Crystal; Space group; Theory; Average volume per atom [A^3/atom]
In-Pt-Pd compound InPt5Pd2; I4/mmm, No. 139; SOGGA11; 16
Li2GeTe3; Cc, No. 9; PBEsol; 28